## the gas-phase reaction MnCp(CO)2(NMe3) → MnCp(CO)(NMe3) + CO
a collision-limit estimate on CCSD(T)//PBE0-D3(BJ) results
remark: not checked against measurements; a ground state's spin is unsure
upper bound on log10(k∞/s⁻¹) at 200 °C: 0.3
upper bound on log10(k∞/s⁻¹) at 300 °C: 3.7
upper bound on log10(k∞/s⁻¹) at 400 °C: 6.1

## gas-phase reaction Zn(tfac)2 → Zn(tfac) + tfac, tfac: trifluoroacetylacetonato
a collision-limit estimate on ωB97M(2)//PBE0-D3(BJ) results
remark: not checked against measurements
upper bound on log10(k∞/s⁻¹) at 200 °C: -26.2
upper bound on log10(k∞/s⁻¹) at 300 °C: -17.9
upper bound on log10(k∞/s⁻¹) at 400 °C: -12.1

## the gas-phase reaction [MnBr2]2 → 2 MnBr2
a collision-limit estimate on ωB97M(2)//PBE0-D3(BJ) results
remark: not checked against measurements; a ground state's spin is unsure
upper bound on log10(k∞/s⁻¹) at 200 °C: 1.9
upper bound on log10(k∞/s⁻¹) at 300 °C: 4.7
upper bound on log10(k∞/s⁻¹) at 400 °C: 6.7

## gas-phase reaction [ScMe3]2 → 2 ScMe3
a collision-limit estimate on CCSD(T)//PBE0-D3(BJ) results
remark: not checked against measurements
upper bound on log10(k∞/s⁻¹) at 200 °C: -5.7
upper bound on log10(k∞/s⁻¹) at 300 °C: -1.1
upper bound on log10(k∞/s⁻¹) at 400 °C: 2.0